Simulation summary

We ran r2SCAN-D4//ωB97X-D3(BJ) on the gas-phase dissociative ionization e⁻ + SbH2Me → SbH2 + CH3⁺ + 2 e⁻ (remark: not checked against measurements) and found that its thermochemical onset at 0 K is 12.33 eV.
When the gas-phase dissociative electron attachment e⁻ + SeMe(NCO) → Se(NCO)⁻ + CH3 is calculated with B2GP-PLYP-D3(BJ)//ωB97X-D3(BJ) (remark: not checked against measurements), the thermochemical onset at 0 K is -0.03 eV.
We ran r2SCAN-D4//ωB97X-D3(BJ) on the gas-phase dissociative ionization e⁻ + Mg(OEt)2 → Mg(OEt)⁺ + OEt + 2 e⁻ (remark: not checked against measurements; a structure keeps a stray imaginary mode) and found that its thermochemical onset at 0 K is 11.06 eV.
When H⁻ production by DEA to gas-phase IrHF$_2$ with IrF$_2$ as the neutral fragment is calculated with ωB97M-V//ωB97X-D3(BJ) (remark: not checked against measurements), the thermochemical onset at 0 K is 1.86 eV.
When the gas-phase dissociative ionization e⁻ + InMe2(CH2SiMe3) → InMe2⁺ + CH2SiMe3 + 2 e⁻ is calculated with PBE0-D3(BJ)//ωB97X-D3(BJ) (remark: not checked against measurements), the thermochemical onset at 0 K is 8.47 eV.
We ran B2GP-PLYP-D3(BJ)//ωB97X-D3(BJ) on the gas-phase dissociative electron attachment e⁻ + BFCl → BF + Cl⁻ (remark: not checked against measurements) and found that its thermochemical onset at 0 K is -0.62 eV.
We ran r2SCAN-D4//ωB97X-D3(BJ) on the gas-phase dissociative electron attachment e⁻ + SiCpF3 → SiCpF2 + F⁻ (remark: not checked against measurements) and found that its thermochemical onset at 0 K is 3.52 eV.
We ran PBE0-D3(BJ)//ωB97X-D3(BJ) on the gas-phase ion-pair formation e⁻ + PdCp(allyl) → PdCp⁺ + allyl⁻ + e⁻ (remark: not checked against measurements) and found that its thermochemical onset at 0 K is 9.35 eV.